Crystal  Space group  Theory  Cell volume per atom [Å³ per atom]
Sb3PoO9  Cmcm  r²SCAN  13
Y4ZnSi3  Pmm2  r²SCAN  22
MgZn6Ga12  R-3  r²SCAN  18
ScZr3Ir2  Pmc2_1  r²SCAN  20